Calculated properties

ordered InGaS$_{0.5}$Te$_{2.5}$ (space group Cm, no. 8), neutral V$_{\mathrm{Te}}$ center (next to 2 In), 30-site supercell, all Δμ = 0 relative to the elemental phases
functional: PBEsol
formation energy: 0.68 eV

MgCd2ZnSe4 (space group P-42m), neutral Se vacancy, 32-atom cell, from the pure elements
functional: LDA
remark: doubtful: it includes the strain energy of another functional's geometry
formation energy: 3.16 eV